Cu in Au at 400 K
functional: r2SCAN
intergranular segregation free energy: -0.074 eV
minimum segregation energy: -0.015 eV
volume change per solute atom: -5.106 Å³

Au in Ta at 650 K
functional: r2SCAN
intergranular segregation free energy: -0.490 eV
minimum segregation energy: -0.345 eV
volume change per solute atom: -2.114 Å³

Ta in Pt at 500 K
functional: r2SCAN
intergranular segregation free energy: -0.076 eV
minimum segregation energy: -0.214 eV
volume change per solute atom: 1.485 Å³

W dissolved in Ti at 650 K
functional: r2SCAN
intergranular segregation free energy: -0.400 eV
minimum segregation energy: -0.592 eV
volume change per solute atom: -2.365 Å³